spinel ZnFe₂O₄ (Fd3̄m, No. 227) by DFT-HSE06 -> calculated lowest direct bandgap 2.93 eV, density 5.32 g/cm³, signed distance to the hull of all other phases (positive above) -4 meV per atom; vs expt.: smallest direct gap = 2.33 eV (spinel, ceramic, optical, partially inverted spinel, diffuse reflectance), density = 5.29 g/cm³ (spinel)
chromatite (CaCrO₄), (100) facet, NM calculation by DFT-r2SCAN -> valence band maximum below the vacuum level 7.7 eV
NdFeSi3 (I4mm) by r2SCAN+rVV10 (remark: 4f moments left out) -> net spin moment 0.0 μB per atom
orthorhombic Ti₅Ge₂Sb₂ (Cmce, No. 64) by r2SCAN+DMFT at 600 K with a fixed double counting, paramagnetic -> energy gap from paramagnetic DMFT 0.0 eV, mass renormalisation factor within DMFT 1.24, Sommerfeld coefficient γ per formula unit from DMFT 14.3 mJ/(mol K²), largest equal-time local moment along one axis in DMFT 1.64 μ_B, maximum single-axis long-lived local moment of the paramagnetic phase from DMFT 0.17 μ_B
MnCoCuGe2 (Pmma), (010) surface by DFT-r2SCAN -> E_surf 1.3 J/m²
CaMg4Au (Pmma) by DFT-r2SCAN -> heat of formation -0.3 eV/atom
tetragonal CaV₂O₄ (I4₁/a, No. 88) by DFT-r2SCAN -> density 4.28 g/cm³, cohesion energy 6.06 eV/atom
monoclinic Cs₂Na₂B₁₀O₁₇ (C2/c, No. 15) by r2SCAN+rVV10 -> heat of formation -2.6 eV/atom
monoclinic GeSeS (P2₁/c, No. 14) by DFT-r2SCAN -> calculated E_gap 2.2 eV
ZrTa2B6 (P6/mmm) by DFT-r2SCAN -> average volume per atom 9 Å³ per atom
Fe7Ir (Im-3m) by DFT-r2SCAN -> density 9.89 g/cm³, signed distance to the hull of all other phases (positive above) -5 meV per atom, cohesion energy 5.07 eV/atom, electronic density of states at the Fermi level N(EF) 0.72 per eV per atom
tetragonal CdZnGe₂As₄ (I4̄, No. 82) by DFT-HSE06 -> average volume per atom 24 Å³ per atom
orthorhombic CuAlSnS₄ (Imma, No. 74) by DFT-HSE06 -> calculated E_gap 1.5 eV
orthorhombic HoFe₅Al₇ (Imm2, No. 44) by DFT-r2SCAN (remark: 4f levels left out) -> calculated E_gap 0.0 eV
hexagonal Ta₂Ni₃Ga (P6₃/mmc, No. 194), (112̄3) facet by DFT-r2SCAN -> E_surf 2.6 J/m²
Sc3GaO6 (R-3), (0001) surface by DFT-r2SCAN -> E_surf 1.6 J/m²